A free-standing 0.64 nm diameter [110] nanowire of Mo3Al (space group Pm-3n) (15 atoms per repeat, as Al4Mo11) was studied in r2SCAN, where its broken-bond fraction of the ideal bulk-truncated structure (bulk bonds ≤ 3.32 Å) equals 43 % and its fraction of atoms with CN < CN_bulk in the ideal bulk-truncated structure equals 93 %.
Within rev-vdW-DF2, an ordered monolayer of the amine C8H19N (R-NH2 → RNH2*, R = octyl) on unfunctionalized NiAl(110) (areal density 4.33 nm⁻², 1-molecule supercell) (remark: this kind of calculation missed its lab check; such changes were mostly too negative) is found to have a work function difference (coated minus uncoated) of -2.92 eV.
SiH3Cl* → SiH2Cl* + H* on CoSi(100) (Co/Si-terminated) with 0.6 nm⁻² of preadsorbed 1,4-diisopropyl-1,4-diazabutadiene (1.56 nm² cell, iPr-dad: 1,4-diisopropyl-1,4-diazabutadiene) was studied in harmonic transition-state theory on optB88-vdW//rev-vdW-DF2 (remark: the same calculation in rev-vdW-DF2 missed its lab check on clean surfaces' barriers; it may split as it lands), where its log10 of the forward rate constant in s⁻¹ at 200 °C equals 10.0, its log10 of the forward rate constant in s⁻¹ at 300 °C equals 10.7 and its log10 of the forward rate constant in s⁻¹ at 400 °C equals 11.1.
Within r2SCAN, an O atom (bonded to 1 Ga and 2 Zn; 2.85 Å from the defect) at an O vacancy holding one H (charge -1; as H on metal; the missing O was bonded to 1 Ga and 3 Zn; nearest metals Ga at 1.8 Å, Zn at 2.1 Å, Zn at 2.2 Å, Zn at 2.8 Å and Zn at 3.2 Å) in amorphous GaZnO_x (Ga/Zn = 1/2) (remark: not checked against measurements; a learned potential made the glass; metals trap two of the electrons, and in HSE06 such forms are almost never as stable as charge +1; without the cell's charged background, about 0.2 eV higher per unit of positive charge; with the core hole its sign may differ) is found to have an initial-state O 1s core-level shift (CLS) from the mean O binding energy in the defect-free film of -0.13 eV and an initial-state oxygen 1s core-electron binding energy minus that of the same atom without the defect of 0.20 eV.
Within r2SCAN-D4/SMD//B3LYP-D4, In-P bond breaking by OH⁻(aq) in InP modeled as an In(OH)2(H2O)-PH2 cluster (no further explicit solvent waters, etchant at 1 M, hydrolysis pathway) (remark: this method missed its lab check; includes the metal's uptake of water; the metal may hold too few waters; with so few waters the separated reactants lie too high, so the etchant seems too reactive) is found to have a ΔGRC relative to isolated reactants (T = 25 °C) of -83.4 kJ mol⁻¹, a free energy of TS1 (forming In-O, breaking In-P) relative to isolated reactants at 25 °C of 16.5 kJ mol⁻¹, a Gibbs energy of the intermediate relative to the separated reactants, with the bond broken and no new group other than water on the metal, 25 °C of 10.6 kJ mol⁻¹ and a ΔG of the product complex vs. separated reactants (25 °C) of -48.9 kJ mol⁻¹.
The Al_Zr-H_i associate in ordered Hf0.5Zr0.5O2 (space group #7) (polar orthorhombic phase, alternating Hf/Zr (001) layers, charge state +1, S = 1/2, approximately C1 symmetry) was studied in r2SCAN on HSE06 geometries (remark: a lower, rearranged state exists), where its net spin magnetization summed over all Al sites equals 0.00 electrons, its net spin magnetization summed over all H sites equals 0.00 electrons, its net spin magnetization summed over all Hf sites equals -0.01 electrons, its net spin magnetization summed over all O sites equals 1.03 electrons and its net spin magnetization summed over all Zr sites equals -0.02 electrons.
a gallium dangling bond bonded to three N with Ge substituted for the gallium atom, near the interface of SiO2 on the polar faces of GaN (SiO2/GaN interface 1, gallium-polar (0001) orientation of the GaN, 0.6 Å into the GaN) was studied in r2SCAN (remark: one site in one model; not checked against measurements), where its passivation reaction energy (negative if exothermic) exchanging atoms with Ge and α-Ga (Fermi level at mid-gap of GaN) equals 1.15 eV.
Within HSE06, B on Ge's site next to interstitial F in zinc-blende SiGe (space group F-43m) (an ordered alloy, charge -1, spin 1/2, about Cs symmetry, nucleus: Ge with 1 F at 2.24 Å and 3 Si at 2.35 to 2.36 Å, with the most spin) (remark: this charge is never the stable one; probably depends on the cell's size) is found to have an atomic spin population (Voronoi partitioning) of 0.318 electrons, a s-projected spin magnetization within the atom's PAW sphere of 0.021 electrons, an integrated p spin density inside the atomic PAW sphere of 0.146 electrons and a d contribution to the site's PAW-sphere spin magnetisation of 0.005 electrons.
Within RPBE//r2SCAN+rVV10, the reaction SiH(NMe2)3 → SiH(NMe2)2* + NMe2* (dissociative adsorption) on bare Si(100)-p(2×2) with buckled dimers (1.18 nm² surface cell) (remark: r2SCAN+rVV10 missed its lab check on barriers; other bonds change too) is found to have a reverse barrier of 1.55 eV.
A Si atom (in Cl3Si; bonded to 3 Cl, and to 2 O of the surface) of reacted SiCl4 (split into Cl3Si (on Hf and O) and Cl (with no bond to the surface)) on (-111)-oriented monoclinic HfO2 with a hydroxylated surface holding 2.3 terminal OH, 2.3 bridged OH and 2.3 H2O per square nanometre (at a coverage of 0.76/nm²) was studied in r2SCAN ΔSCF on r2SCAN+rVV10 geometries (remark: not checked against measurements; other products may be lower), where its silicon 2p3/2 core-electron binding energy shift (ΔCEBE) from Si bonded to 4 Cl in gaseous SiCl4 equals -2.77 eV, its initial-state contribution to the Si 2p3/2 core-level shift relative to Si bonded to 4 Cl in gas-phase SiCl4 equals -1.49 eV and its final-state component ΔE_final of the Si 2p3/2 shift from Si bonded to 4 Cl in SiCl4 gas equals -1.28 eV.
Within HSE06, the H_i-H_i associate in beta-Si3N4 (total magnetization (μB): 1 for q = -1, 0 for q = -2, metastable minimum for q = -2) (remark: one charge is never the lowest (negative U); the pair isn't bound at some charges; from an extrapolated curve; such values missed their lab check) is found to have a Franck–Condon energy EFC in final charge state -2, from the ground-state geometry of initial charge state -1 of 1.59 eV and a Huang–Rhys factor in charge state -2, starting from the geometry of charge state -1 of 28.
The F_O-Zr_Y associate in cubic Y2O3 (space group #206) (most stable geometry for each charge state) was studied in HSE06 (remark: the supercell may bias an open shell's anisotropy; not checked against measurements), where its lowest eigenvalue of the elastic dipole tensor in charge state -1, with the Fermi level at the VBM (positive for lattice expansion) equals 0.4 eV, its middle eigenvalue of the elastic dipole tensor, charge state -1, EF at the valence band maximum (positive for lattice expansion) equals 3.0 eV and its elastic dipole tensor, max. principal value (q = -1, EF at VBM, > 0 for expansion) equals 7.3 eV.